1. CaMg6Y2 (space group P-31m), neutral V_Ca center, 54-atom simulation cell: r²SCAN N(E) within ~0.4 eV of EF 0.797 states/eV per atom
2. RuFeP4 (space group P2/m), neutral V_Ru center, 24-site supercell, all Δμ = 0 relative to the elemental phases: SCAN (remark: doubtful: it includes the strain energy of another functional's geometry) E_form 4.4 eV
3. ordered In0.25Ga0.75As0.5Sb0.5 (space group Cmm2), Ge_As center, 25% Ge doping: DFT-LDA calculated HOMO-LUMO gap 0.000 eV
4. Sc5HfZn6 (space group Cmmm), (010) surface plane, film thickness 7.0 Å: WC N(E) within ~0.2 eV of EF 1.105 states/eV per atom
5. Co2PtNi8 (space group C2/m), (001) surface plane, film thickness 16.1 Å: PET-OMat-S (machine-learned potential) specific surface energy 2.6 J m-2
6. VGe2 (space group I4/mmm): r²SCAN a-axis length 3.260 Å, unit-cell parameter c 8.175 Å
7. TiVO4 (space group C2/m): GGA-PBEsol incompressibility 184 GPa
8. LaPd4Ge2 (space group P42/mnm), (001) surface plane, film thickness 9.8 Å: r²SCAN specific surface energy 1.4 J m-2
9. LaSc2Ni (space group P4/mmm): SevenNet-l3i5 (machine-learned potential) formation enthalpy -0.2 eV per atom
10. CrAlSe3 (space group Cmc21), 2D slab, 2 monolayers: rVV10 cleavage energy 0.4 J m-2
11. Ag2Cr2TiSe6 (space group P-31m): HSEsol total magnetic moment per atom 0.5 μ_B/atom
12. Ca3Ag2Zn (space group Cmmm), (100) surface plane, film thickness 7.7 Å: GGA-PBEsol N(E) within ~0.2 eV of EF 0.899 states/eV per atom
13. CaF2 (space group Pnma), Sc substituting for Ca, 1 in 8: optB88-vdW (remark: doubtful: it includes the strain energy of another functional's geometry) energy of substitution 2.5 eV
14. Sb2Te3Se2 (space group Cm): rev-vdW-DF2 formation enthalpy 0.0 eV per atom
15. ordered AlP0.75As0.25 (space group P3m1), Sb_As center, 1 of 4 replaced: HSE calculated largest energy gap near the Fermi level 1.910 eV, calculated HOMO-LUMO gap 1.910 eV
16. Au6AgIn3 (space group P21/m), neutral Ag-on-In antisite (next to 7 Au and 1 In), 40-atom cell: GGA-PBEsol mean outward displacement of first-shell atoms from the defect site -0.043 Å, max. displacement of host atoms 0.167 Å
17. Na3InSb2 (space group P21/c), Ge_Sb center (site 3 of 4), 1 of 16 replaced: r²SCAN energy of substitution 1.5 eV
18. RuPdGa2 (space group Fm-3m), (110) surface plane, film thickness 10.7 Å: r²SCAN specific surface energy 1.2 J m-2
19. Rb4PtAs2 (space group R-3m), (11-20) surface plane, film thickness 8.7 Å: MS-B86bl N(E) within ~0.2 eV of EF 0.995 states/eV per atom
20. MgZn3Cd2S2Se4 (space group Cm): HSE average nearest-neighbor distance around Zn (CN = 4) 2.450 Å, average nearest-neighbor distance around Cd (CN = 4) 2.615 Å
21. AsOF (space group P21), neutral H_i center, 36-site supercell, all Δμ = 0 relative to the elemental phases: MS-PBEl (remark: doubtful: it includes the strain energy of another functional's geometry) E_form 1.3 eV
22. CuAu-ordered CuInS2 (space group P-4m2), Ru_In center, 1 of 8 replaced: r2SCAN-L total spin moment ms of the cell 0.993 μB, largest local magnetic moment (spin contribution) 0.639 μB
23. Ti2Al (space group P-62m), neutral Ti_Al center, 36-atom host supercell, Al-rich regime: r2SCAN+D3(BJ) E_form 1.0 eV
24. TaPt2S3Se3 (space group P3m1), neutral V_Ta center, 36-site supercell, all Δμ = 0 relative to the elemental phases: r2SCAN+D3(BJ) E_form 3.5 eV
25. scheelite LiYF4, (001) surface plane, film thickness 13.3 Å: HISS calculated energy gap 10.1 eV [measured: bulk LiYF4 (I41/a): band gap = 10.48 eV]
26. ordered Ga0.2Al0.8As0.4Sb0.6 (space group Cm): DFT-LDA mh* (harmonic average over directions) 0.274 mₑ
27. CaMg6Cu6 (space group P6/mmm): DFT-LDA N(E) within ~0.4 eV of EF 0.409 states/eV per atom
28. HfZr4C5 (space group C2/m), neutral Zr vacancy (site 2 of 2), 30-atom cell, from the pure elements: vdW-DF2 (remark: doubtful: it includes the strain energy of another functional's geometry) E_form 8.0 eV
29. ordered BaSn2.75Ge0.25 (space group Imm2): GGA-PBEsol incompressibility 42 GPa
30. orthorhombic perovskite LaYO3, As_O center (4-fold site), 1 of 24 replaced: r²SCAN energy of substitution 7.5 eV
31. Ti2ZrMoTe8 (space group P2/m), 2D slab, 2 monolayers: r²SCAN (remark: not the ground state) work function 5.0 eV
32. Sc2RuIr (space group Fm-3m), (110) surface plane, film thickness 6.7 Å: DFT-LDA N(E) within ~0.2 eV of EF 1.028 states/eV per atom